Compound, Space group, Method, D_calc [g/cm3], Energy relative to competing phases [meV/atom], Atomisation energy per atom [eV atom⁻¹]
Cs2LaGaO4, No. 82, r2SCAN meta-GGA, 5.13, 56, 4.78